Relaxed structures from a DFT study of interstitial Ir in SiO2 (P3221)

They can include metastable forms, forms that only their symmetry keeps from distorting, and reference structures, such as a clean host or a free molecule. Many lattices were held, and may come from another functional. Learned potentials proposed many of the starting structures, and made any amorphous part.

A supercell with the defect (1 Ir, 96 O and 48 Si atoms, charge +3), relaxed in r2SCAN:
145
Lattice="-12.2981 4.2602 0 -2.4596 -12.7805 0 7.3788 4.2602 10.8321" pbc="T T T"
Si -6.076 -10.507 0.039
Si -8.543 -6.284 0.025
Si -8.492 2.263 0.004
O -12.053 2.386 0.539
O -4.577 -10.214 0.565
O -7.055 -6.044 0.602
O -2.117 -5.964 0.625
O -11.891 -5.895 0.643
O -9.537 -1.826 0.551
O -4.654 -1.745 0.684
O -7.075 2.256 0.816
O -2.069 -10.875 1.118
O -4.573 -6.769 1.128
O -11.988 -2.579 1.137
O -7.071 -2.619 1.098
O -9.57 1.836 1.117
O -9.491 -6.82 1.222
O -2.183 -2.425 1.282
O -4.507 1.824 1.344
Si -3.544 -10.705 1.7
Si -8.526 -2.292 1.7
Si -11.046 1.988 1.735
Si -1.142 -6.552 1.78
Si -10.958 -6.498 1.827
Si -6.035 -6.527 1.753
Si -3.671 -2.241 1.835
Si -5.968 2.09 1.941
O -1.583 0.599 2.22
O -11.593 -7.869 2.401
O -6.553 -7.895 2.441
O -1.763 -7.922 2.366
O -11.475 0.589 2.417
O -9.044 -3.545 2.543
O -4.172 -3.532 2.61
O -8.364 -0.991 2.688
O -5.979 -5.416 2.929
O 1.242 -1.107 2.861
O -6.229 0.715 2.947
O -3.57 -9.727 2.989
O -1.022 -5.475 2.979
O -10.845 -5.417 3.021
O -3.639 -0.981 3.007
O -6.029 3.258 3.033
Si -2.352 0.01 3.457
Si -10.117 4.29 3.521
Si -2.636 -8.528 3.58
Si -7.51 -8.382 3.632
Si -0.095 -4.307 3.584
Si -7.629 0.016 3.628
Si -5.073 -4.338 3.677
Si -9.987 -4.223 3.671
O -3.606 -7.426 4.248
O -1.056 -3.164 4.21
O -8.534 1.147 4.247
O -3.289 1.194 4.203
O 1.249 1.169 4.173
O -8.381 -7.24 4.321
O -10.976 -3.113 4.292
O -6.076 -3.277 4.404
Ir -4.939 0.024 4.514
O -1.511 -0.642 4.622
O -1.663 -9.097 4.735
O -9.224 3.635 4.709
O -4.118 -4.931 4.816
O 0.848 -4.854 4.779
O -6.777 -0.818 4.826
O -4.11 3.697 4.78
O -9.027 -4.763 4.858
Si -1.092 -2.04 5.349
Si -3.608 -6.334 5.442
Si 1.317 -6.245 5.447
Si -8.669 2.31 5.396
Si -3.584 2.349 5.401
Si 1.263 2.272 5.358
Si -8.505 -6.14 5.508
Si -6.219 -2.224 5.569
O -2.134 -6.113 6.048
O -9.475 -1.776 6.038
O -4.717 -1.604 6.019
O 2.727 2.422 6.006
O -7.192 2.586 5.995
O 0.294 -1.796 6.096
O -4.891 1.486 6.082
O -7.052 -5.894 6.169
O -2.345 2.482 6.34
O -2.24 -2.417 6.418
O 0.207 1.792 6.488
O -4.619 -6.81 6.61
O 2.729 -2.538 6.586
O -7.076 6.097 6.627
O 0.356 -6.697 6.661
O -7.113 -2.595 6.807
Si -6.212 1.948 7.088
Si -1.141 -6.549 7.246
Si -3.609 -2.206 7.192
Si 3.718 1.977 7.201
Si -6.045 -6.484 7.293
Si -8.641 -2.29 7.326
Si 1.284 -2.302 7.273
Si -1.137 1.972 7.329
O -4.194 -3.586 7.746
O -6.715 0.55 7.683
O 3.265 0.546 7.805
O -1.618 -7.951 7.889
O 3.067 -7.911 7.91
O 0.764 -3.689 7.9
O -1.582 0.548 7.931
O -4.189 4.939 7.91
O -5.804 2.988 8.215
O -3.548 -1.106 8.343
O -1.164 -5.412 8.402
O 1.375 -1.176 8.422
O 3.664 3.086 8.385
O -5.886 -5.413 8.488
O 3.748 -5.41 8.461
O -1.035 3.083 8.476
Si -0.214 -4.28 9.046
Si -7.548 0.003 8.987
Si 2.327 -0.009 9.001
Si -5.099 4.221 9.022
Si 2.154 -8.584 9.061
Si -4.948 -4.238 9.052
Si -2.597 -0.008 9.064
Si -0.111 4.265 9.064
O -1.138 -3.099 9.647
O 3.905 -3.044 9.614
O -3.574 1.16 9.577
O 1.416 1.196 9.58
O -5.855 -3.093 9.716
O -6.175 5.225 9.705
O -1.05 5.43 9.657
O 1.27 -7.446 9.795
O -6.493 -0.568 10.064
O 5.597 3.519 10.145
O 0.675 -4.907 10.246
O -3.901 -4.823 10.151
O 3.247 -0.57 10.21
O -4.184 3.622 10.203
O -1.754 -0.633 10.281
O 0.776 3.67 10.281
Si 3.807 -1.96 10.814
Si -5.949 -1.901 10.798
Si -3.645 2.226 10.795
Si 1.297 2.239 10.796
Si 6.138 2.161 10.808
